First-principles data

Ba1 N3 W1 [P1, triclinic], neutral nitrogen vacancy (site 4 of 6), 30-atom cell / r2SCAN meta-GGA / mean outward shift of the defect site's first shell of neighbours 0.161 Å / largest shift of a host atom 0.318 Å
Ga1 In5 N6 [Cm, monoclinic], neutral indium vacancy (site 3 of 5), 36-atom cell / HSE06 hybrid DFT / calculated widest gap near the Fermi level 0.696 eV / calculated gap between filled and empty levels 0.696 eV / net spin moment of the cell 3 μB / largest spin moment on one atom 0.738 μB
Br1 Cs1 Hg1 I2 [P21/m, monoclinic] / TASK / mean electron mass 0.84 electron masses
As1 Pt5 Zn1 [P4/mmm, tetragonal], neutral boron in an interstitial position, 28-atom cell, from the pure elements / rMS-RPBEl (remark: doubtful: it includes the strain energy of another functional's geometry) / defect formation energy 0.46 eV
S1 Sc2 [P4/nmm, tetragonal], neutral scandium vacancy (5-fold site), 24-atom cell, S-rich / MACE-MPA-0 (machine-learned potential) / defect formation energy -0.06 eV
Mo6CdS8 [R-3] / r2SCAN meta-GGA / lattice constant a 9.424 Å / lattice constant c 10.83 Å [lab value: a = 9.437, c = 10.729 Å (Chevrel phase, rhombohedral, hexagonal axes)]
La2Rh4AuAs3 [P-4m2], neutral Rh vacancy (site 3 of 3), 30-atom cell / r2SCAN meta-GGA / density of states within about 0.4 eV of the Fermi level 0.582 states/eV per atom
Ca1 Ge1 Mg1 (100) [P4/nmm, tetragonal], 13.1 Å film / r2SCAN meta-GGA / ionization potential 3.33 eV
Pd1 Si3 Ti3 V1 [Pm, monoclinic] / HSEsol / density of states within about 0.4 eV of the Fermi level 0.645 states/eV per atom
Rh5 W1 [P-62m, hexagonal] / DFT (PBEsol) / elastic constant C33 573.9 GPa / elastic constant C44 115.3 GPa / Poisson's ratio (Hill average) 0.303 / longitudinal speed of sound in a polycrystal 5.964 km/s / transverse speed of sound in a polycrystal 3.172 km/s / elastic Debye temperature 440.3 K
O1-nickel(IV) oxide / HSE12s / calculated widest gap near the Fermi level 2.593 eV / calculated gap between filled and empty levels 2.593 eV
Hf1 Se8 V2 Zr1 [C2/m, monoclinic], 2D form, 2 layers / HSE12s / calculated band gap 0.00 eV
As2 Ba1 O6 [C2/c, monoclinic], substitutional germanium impurity at the arsenic site (6-fold site), 1 in 8 / r2SCAN+D3(BJ) / substitution energy 0.68 eV
Nb4 Sn2 V1 [R-3m, rhombohedral] / DFT (PBEsol) / lowest optical phonon at the zone centre (negative if imaginary) 104.1 cm⁻¹
Ag3 Br3 Cl2 [Cm, monoclinic] / PET-OMat-S (machine-learned potential) / shear modulus (Hill average) 5.93 GPa / Young's modulus (Hill average) 15.13 GPa / highest zone-centre vibration of the computed cell 239.4 cm⁻¹ / energy of mixing from Ag3Cl5 and Ag3Br5 in the C2/m structure 1.619 meV/atom / Poisson's ratio (Hill average) 0.277 / longitudinal speed of sound in a polycrystal 2.073 km/s
Mg4Rh2SnGe [P-6m2] / r2SCAN meta-GGA / energy of formation -0.47 eV per atom